Computed values

1. amorphous Si3N4 with 4.3 NH2 and 4.3 NH per nm², reaction Ru(chd)(CO)3 → Ru(chd)(CO)2* + CO (Ru(chd)(CO)3 = tricarbonyl(1,3-cyclohexadiene)ruthenium) at a full inhibitor layer of acetic acid (bound by AcOH + NH2* → C2H3O2* + NH3; 4.3 per nm²), less one molecule per cell,, 1.16 nm² cell, gas at 10 Pa: transition-state theory on optB88-vdW//r2SCAN+rVV10 (remark: not checked against measurements; an unconfirmed saddle; its edge-sharing tetrahedra may be unusually reactive; one patch of a glass that a learned potential made; the slab has a lower form; with estimated vibrations) Arrhenius activation energy of the reaction from the adsorbed state at 250 °C 1.57 eV, log10 of the surface reaction rate constant relative to the adsorbed state, k in s⁻¹, T = 250 °C -1.3, lg(k<sub>rev</sub>/s⁻¹), T = 250 °C 8.2, log10 of the probability of reaction per gas-surface collision at 250 °C -11.1
2. a-SiO<sub>2</sub> (4.1 OH/nm²), reaction O-H* + ZrCl4 → O-ZrCl3* + HCl, 1.45 nm² supercell, gas pressure 10 Pa: transition-state theory on rev-vdW-DF2//r2SCAN+rVV10 (remark: this method missed its lab check on sticking probabilities; one patch of a glass that a learned potential made; the slab has a lower form) Arrhenius activation energy of the reaction from the adsorbed state at 250 °C 0.46 eV, log10 of the surface reaction rate constant relative to the adsorbed state, k in s⁻¹, T = 250 °C 8.1, lg(k<sub>rev</sub>/s⁻¹), T = 250 °C 9.7, log10 of the probability of reaction per gas-surface collision at 250 °C -0.5
3. clean (110) surface of tungsten, reaction [C2H3O2]* + Mo(PhEt)2 → [C2H3O2]Mo(PhEt)* + PhEt (Mo(PhEt)2 = bis(ethylbenzene)molybdenum) at a full inhibitor layer of acetic acid (bound by AcOH → C2H3O2* + ½ H2; 7.4 per nm²), 1.48 nm² supercell, gas pressure 10 Pa: transition-state theory on optB88-vdW//r2SCAN+rVV10 (remark: not checked against measurements; from a constrained structure, not a true saddle; with estimated vibrations) Arrhenius activation energy of the reaction from the adsorbed state at 250 °C 1.74 eV, log10 of the surface reaction rate constant relative to the adsorbed state, k in s⁻¹, T = 250 °C -5.1, lg(k<sub>rev</sub>/s⁻¹), T = 250 °C 11.7, log10 of the probability of reaction per gas-surface collision at 250 °C -15.7
4. clean (0001) surface of ruthenium, reaction Ru(dmpd)2 → C14H21Ru* + H* (by C-H scission; Ru(dmpd)2 = bis(2,4-dimethylpentadienyl)ruthenium) at a full inhibitor layer of (dimethylamino)trimethylsilane (bound by SiMe3(NMe2) → SiC5H14N* + ½ H2; 1.9 per nm²), less one molecule per cell,, 1.57 nm² supercell, gas pressure 10 Pa: transition-state theory on rev-vdW-DF2//r2SCAN+rVV10 (remark: not checked against measurements; the inhibitors move aside, over an unknown barrier; with estimated vibrations) Arrhenius activation energy of the reaction from the adsorbed state at 250 °C 0.05 eV, log10 of the surface reaction rate constant relative to the adsorbed state, k in s⁻¹, T = 250 °C 12.6, lg(k<sub>rev</sub>/s⁻¹), T = 250 °C 6.9, log10 of the probability of reaction per gas-surface collision at 250 °C 0.0
5. clean (100) surface of copper, reaction SiMe3(NMe2) → C5H14NSi* + H* (by C-H scission; SiMe3(NMe2) = (dimethylamino)trimethylsilane), 1.01 nm² supercell, gas pressure 10 Pa: transition-state theory on r2SCAN+rVV10 (remark: this method missed its lab check on sticking probabilities) Arrhenius activation energy of the reaction from the adsorbed state at 250 °C 0.99 eV, base-10 logarithm of the Arrhenius A factor for reaction from the adsorbed precursor state in s⁻¹ at 250 °C 12.2, log10 of the surface reaction rate constant relative to the adsorbed state, k in s⁻¹, T = 250 °C 2.6, lg(k<sub>rev</sub>/s⁻¹), T = 250 °C 4.3, log10 of the probability of reaction per gas-surface collision at 250 °C -5.5
6. hydroxylated m-ZrO<sub>2</sub>(-111) slab carrying 4.5 bridging OH per nm², reaction O-H* + MoO2Cl2 → O-MoO2Cl* + HCl, 1.33 nm² supercell, gas pressure 10 Pa: transition-state theory on HSE06-D3(BJ)//r2SCAN+rVV10 (remark: r2SCAN+rVV10 missed its lab check on sticking probabilities; a higher saddle may lie on the way; includes a rearrangement of the surface; the saddle covers only part of the step) Arrhenius activation energy of the reaction from the adsorbed state at 250 °C 0.56 eV, log10 of the surface reaction rate constant relative to the adsorbed state, k in s⁻¹, T = 250 °C 7.0
7. a-HfO<sub>2</sub> (6.7 OH/nm²), reaction O-H* + MoCl5 → O-MoCl4* + HCl at a full inhibitor layer of 3-hexyne (bound by hexyne + H* → C6H11*; 2.5 per nm²), 1.19 nm² supercell, gas pressure 10 Pa: transition-state theory on HSE06-D3(BJ)//r2SCAN+rVV10 (remark: not checked against measurements; an unconfirmed saddle; one patch of a glass that a learned potential made; the adsorbed precursor is ionized, so this holds only at about one per cell; with estimated vibrations) Arrhenius activation energy of the reaction from the adsorbed state at 400 °C 0.90 eV, log10 of the surface reaction rate constant relative to the adsorbed state, k in s⁻¹, T = 400 °C 5.1
8. amorphous Al2O3 with 7.2 OH per nm², reaction [C2H3O2]* + Ru(tmm)(CO)3 → [C2H3O2]Ru(tmm)(CO)2* + CO (Ru(tmm)(CO)3 = tricarbonyl(trimethylenemethane)ruthenium) at a full inhibitor layer of acetic acid (bound by AcOH + OH* → C2H3O2* + H2O; 5.4 per nm²), less one molecule per cell,, 1.11 nm² cell, gas at 10 Pa: transition-state theory on ωB97M-V//r2SCAN+rVV10 (remark: not checked against measurements; an unconfirmed saddle; one patch of a glass that a learned potential made; the reference layer relaxed to a lower form; the slab has a lower form; with estimated vibrations) Arrhenius activation energy of the reaction from the adsorbed state at 250 °C 1.81 eV, log10 of the surface reaction rate constant relative to the adsorbed state, k in s⁻¹, T = 250 °C -5.5, lg(k<sub>rev</sub>/s⁻¹), T = 250 °C 4.4, log10 of the probability of reaction per gas-surface collision at 250 °C -18.0
9. clean TiN(100) surface, reaction Ru(tmm)(CO)3 → Ru(tmm)(CO)2* + CO* (Ru(tmm)(CO)3 = tricarbonyl(trimethylenemethane)ruthenium) at a full inhibitor layer of hexafluoroacetylacetone (enol) (bound by Hhfac → C5HO2F6* + ½ H2; 2.8 per nm²), less one molecule per cell,, 1.78 nm² supercell, gas pressure 10 Pa: transition-state theory on optB88-vdW//r2SCAN+rVV10 (remark: not checked against measurements; its electronic state is in doubt; the inhibitors move aside, over an unknown barrier; with estimated vibrations) Arrhenius activation energy of the reaction from the adsorbed state at 250 °C 1.39 eV, log10 of the surface reaction rate constant relative to the adsorbed state, k in s⁻¹, T = 250 °C -2.1, lg(k<sub>rev</sub>/s⁻¹), T = 250 °C 8.0, log10 of the forward turnover frequency in s⁻¹ at 250 °C, neglecting the reverse reaction -8.9
10. native cobalt oxide, modelled as wurtzite CoO(0001) with 5.7 bridging OH/nm², reaction O-H* + Ru(tmm)(CO)3 → O-Ru(CO)3(tmm·H)* (Ru(tmm)(CO)3 = tricarbonyl(trimethylenemethane)ruthenium) at a full inhibitor layer of acetic acid (bound by AcOH + OH* → C2H3O2* + H2O; 5.7 per nm²), less one molecule per cell,, 1.40 nm² supercell, gas pressure 10 Pa: transition-state theory on rev-vdW-DF2//r2SCAN+rVV10 (remark: not checked against measurements; a higher saddle may lie on the way; an unconfirmed saddle; this method nearly closes the oxide's gap; with estimated vibrations) Arrhenius activation energy of the reaction from the adsorbed state at 250 °C 1.52 eV, log10 of the surface reaction rate constant relative to the adsorbed state, k in s⁻¹, T = 250 °C -2.2, log10 of the probability of reaction per gas-surface collision at 250 °C -15.3
11. clean (110) surface of molybdenum, reaction SiH2(NEt2)2 → C8H21N2Si* + H* (by C-H scission; SiH2(NEt2)2 = bis(diethylamino)silane) at a full inhibitor layer of butanethiol (bound by BuSH → C4H9S* + ½ H2; 5.9 per nm²), 1.54 nm² supercell, gas pressure 10 Pa: transition-state theory on r2SCAN+rVV10 (remark: not checked against measurements; from a constrained structure, not a true saddle; with estimated vibrations) Arrhenius activation energy of the reaction from the adsorbed state at 250 °C 4.91 eV, base-10 logarithm of the Arrhenius A factor for reaction from the adsorbed precursor state in s⁻¹ at 250 °C 11.7, log10 of the surface reaction rate constant relative to the adsorbed state, k in s⁻¹, T = 250 °C -35.6, log10 of the probability of reaction per gas-surface collision at 250 °C -50.6
12. bare NiSi(010), in the setting Pnma, whose b is the shortest axis, reaction [C6H5N]H* + HfCl4 → [C6H5N]HfCl3* + HCl at a full inhibitor layer of aniline (bound by aniline → C6H6N* + H*; 2.7 per nm²), 1.13 nm² cell, gas at 10 Pa: transition-state theory on optB88-vdW//r2SCAN+rVV10 (remark: not checked against measurements; from a constrained structure, not a true saddle; the slab has a lower form; with estimated vibrations) Arrhenius activation energy of the reaction from the adsorbed state at 250 °C 2.01 eV, log10 of the surface reaction rate constant relative to the adsorbed state, k in s⁻¹, T = 250 °C -6.3, log10 of the probability of reaction per gas-surface collision at 250 °C -13.4